Simulation summary

orthorhombic iridium monosilicide (IrSi) (space group #62), Si-rich by 0.2 at.% by PBEsol + transition-state theory with r²SCAN vibrations (remark: the same calculation in r2SCAN missed its lab check on diffusion in compounds; the perfect crystal would probably distort at 0 K; a lower path may exist; the crystal distorts easily, so it may depend on the cell; may not be converged with the cell's size) → Arrhenius activation energy at 300 °C of the net-transport (not tracer) diffusivity of Ir (along a) 3.06 eV, log10 of the net-transport (not tracer) diffusivity of Ir in cm²/s at 100 °C (along a) -44.7, log10 of the net-transport (not tracer) diffusivity of Ir in cm²/s at 300 °C (along a) -30.3, log10 of the net-transport (not tracer) diffusivity of Ir in cm²/s at 400 °C (along a) -26.3